{"compound": "hydroxylated monoclinic HfO2(-111), with 2.3 terminal OH and 2.3 bridging OH per nm²", "system": "Hf atom (in Br3Hf; bonded to 3 Br, and to 3 O of the surface) of the adsorbed product of the step O-H* + HfBr4 → O-HfBr3* + HBr, coverage 0.76 per nm²", "method": "r²SCAN on r²SCAN+rVV10 geometries", "remark": "the product may have lower forms", "Bader effective charge of hafnium in the ground state [e]": 2.43, "final-state Bader charge of Hf, including the core-hole charge [e]": 2.44, "change in adsorbate Bader electron population from the ground state to the core-hole state (overestimates electron transfer)": 0.46}